r2SCAN meta-GGA gives AlN with 25% cation-site Sc doping in the layered-hexagonal (h-BN-type) phase, layers held planar (wz (0001) in-plane lattice, ε_∥ = 0%, 1 SQS, Al36Sc12N48) (remark: not checked against measurements) an energy referenced to the wurtzite film of 291.5 meV per formula unit. r2SCAN meta-GGA gives layered-hexagonal ZnO with zero layer buckling imposed (ε_xx = ε_yy = -1% referred to the wurtzite phase's (0001) plane) (remark: not checked against measurements) an energy referenced to the wurtzite film of 306.3 meV per formula unit. DFT-LDA predicts that GaN with 16.7% cation-site Sc doping in the layered-hexagonal (h-BN-type) phase, layers held planar (wz (0001) in-plane lattice, ε_∥ = +1%, 1 SQS, Ga40Sc8N48) (remark: not checked against measurements) has an energy referenced to the wurtzite film of 388.1 meV per formula unit. DFT-LDA gives AlN with 16.7% cation-site B doping in the layered-hexagonal (h-BN-type) phase, layers held planar (wz (0001) in-plane lattice, ε_∥ = +1%, 1 SQS, Al40B8N48) (remark: not checked against measurements) an energy referenced to the wurtzite film of 324.7 meV per formula unit. r2SCAN+rVV10 gives layered hexagonal (held flat) GaN with In on 33.3% of the cation sites (clamped to the wurtzite phase's (0001) plane at +3% biaxial strain, one quasi-random Ga32In16N48 cell) (remark: not checked against measurements) an energy referenced to the wurtzite film of 379.2 meV per formula unit. GGA-PBEsol gives Al0.75Sc0.25N with 16.7% cation-site Y doping in the layered-hexagonal (h-BN-type) phase, layers held planar (wz (0001) in-plane lattice, ε_∥ = 0%, 1 SQS, Al28Sc12Y8N48) (remark: not checked against measurements) an energy referenced to the wurtzite film of 191.9 meV per formula unit. r2SCAN meta-GGA gives GaN with 33.3% cation-site Y doping in the layered-hexagonal (h-BN-type) phase, layers held planar (wz (0001) in-plane lattice, ε_∥ = +3%, 1 SQS, Ga32Y16N48) (remark: not checked against measurements) an energy referenced to the wurtzite film of 225.6 meV per formula unit. HSE06 on r2SCAN+rVV10 geometries gives layered hexagonal (held flat) AlN with B on 4.17% of the cation sites (clamped to the wurtzite phase's (0001) plane at -2% biaxial strain, one quasi-random Al46B2N48 cell) (remark: not checked against measurements) an energy referenced to the wurtzite film of 569.4 meV per formula unit. HSE06 on r2SCAN+rVV10 geometries predicts that Al0.67Sc0.33N with 8.33% cation-site Ga doping in the layered-hexagonal (h-BN-type) phase, layers held planar (wz (0001) in-plane lattice, ε_∥ = +2%, 1 SQS, Al28Sc16Ga4N48) (remark: not checked against measurements) has an energy referenced to the wurtzite film of 131.0 meV per formula unit. GGA-PBEsol predicts that layered hexagonal (held flat) AlN with Gd on 33.3% of the cation sites (clamped to the wurtzite phase's (0001) plane at 0% biaxial strain, one quasi-random Al32Gd16N48 cell) (remark: not checked against measurements) has an energy referenced to the wurtzite film of 342.7 meV per formula unit.